First-principles data

With DFT-HSE06, we obtain for Sr8RhSi2O14 [C2] a theoretical band gap of 2.04 eV.

With DFT-r2SCAN, we obtain for CuRuO4 [P2_1/c] a theoretical band gap of 0.00 eV.